Calculations on the gas-phase reaction S(OH) → S + OH with PBE0-D3(BJ) yield a S-O bond distance to the departing ligand in the reactant complex of 1.626 Å, a total Wiberg-Mayer bond index to the leaving ligand of 1.16, a compliance-based force constant of the bond that breaks of 490 N/m, a Σq_Bader over the atoms of the leaving ligand, reactant state of -0.50 e and an electronic dissociation energy with fragments kept at their geometries in the reactant of 333 kJ/mol.